Simulation summary

C<sub>25</sub>H<sub>35</sub>NO<sub>4</sub> in P1; r²SCAN+rVV10; 11 component of the elastic stiffness tensor in Voigt notation 15.7 GPa; 12 component of the elastic stiffness tensor in Voigt notation 6.9 GPa; 13 component of the elastic stiffness tensor in Voigt notation 10.4 GPa; 22 component of the elastic stiffness tensor in Voigt notation 18.1 GPa; 23 component of the elastic stiffness tensor in Voigt notation 3.3 GPa; 33 component of the elastic stiffness tensor in Voigt notation 16.5 GPa
EuOsRhSi<sub>2</sub> in I-4m2; r2SCAN meta-GGA; real dielectric function ε<sub>1</sub>(633 nm) 4.4; imaginary part of the relative permittivity at 633 nm 15
Ca3Ir2Ga4 in C2/m; r2SCAN meta-GGA; formation enthalpy -0.64 eV/atom
CuZnP<sub>4</sub>O<sub>12</sub> in C2/c; r2SCAN meta-GGA; electron DOS mass m<sub>de</sub> 18 m₀; 300 K effective density of conduction-band states N<sub>C</sub> 2e+21 cm^-3; gap to the next-higher conduction band in the same spin channel 3.31 eV; DOS effective mass m*<sub>DOS</sub> (holes) 19 m₀; N<sub>V</sub> (300 K) 2.1e+21 cm^-3; energy separation to the next valence band of the same spin 0.63 eV
MgMo2O5 in Cmcm; r²SCAN+U shifted to the HSE06 gap; long-wavelength refractive index 2.20; ε<sub>∞</sub> 4.85; n(589 nm) 2.54; birefringence Δn at long wavelengths 0.226; birefringence value (Δn) at λ = 589 nm 0.580; direct absorption edge (α = 1 μm⁻¹) 2.01 eV
BaLa<sub>2</sub>In<sub>2</sub> in P4/mbm; r2SCAN meta-GGA; Ba 5d contribution to N(E<sub>F</sub>) in states per eV per Ba atom 0.67; La 5d contribution to N(E<sub>F</sub>) in states per eV per La atom 1.12; La 4f contribution to N(E<sub>F</sub>) in states per eV per La atom 0.18; In 5s contribution to N(E<sub>F</sub>) in states per eV per In atom 0.061; In 5p contribution to N(E<sub>F</sub>) in states per eV per In atom 0.80
C10H9N3O4 in P-1; r²SCAN+rVV10; electron effective mass at 5° from the a axis 3.4 m₀; m<sub>e</sub>* at 18° from the (010) plane normal 12 m₀
CaY2Ni4Ga2 in C2/m; r2SCAN meta-GGA; 4p orbital population per Ga atom (occupied states) 2.8; DOS-weighted average of E − E<sub>F</sub> over occupied Ga 4p states -2.79 eV
WPd<sub>4</sub> in R-3m; r2SCAN meta-GGA; spectral extent of optical hyperbolicity 0.00 eV; average interband ε₂ between 800 and 2500 nm 62
EuYbH<sub>2</sub>I<sub>2</sub> in P4mm; HSE06 hybrid DFT; calculated direct band gap 2.29 eV
Pr<sub>5</sub>Sn<sub>3</sub> in P6<sub>3</sub>/mcm; r2SCAN meta-GGA; plasma frequency 1.53 eV; √⟨v_F²⟩ 2.01 ×10⁵ m/s; bulk resistivity × electron mean free path 46.5 ×10⁻¹⁶ Ω m²; smallest principal plasma frequency 1.49 eV; largest intraband plasma frequency 1.59 eV; ρ<sub>0λ</sub> along the best axis 38.6 ×10⁻¹⁶ Ω m²
KPbAs in P6<sub>3</sub>mc; r²SCAN+rVV10; E above hull 0.0 meV/atom; crystal binding energy relative to isolated atoms 2.82 eV/atom; mass density 5.47 g/cc; formation energy with SOC -0.445 eV/atom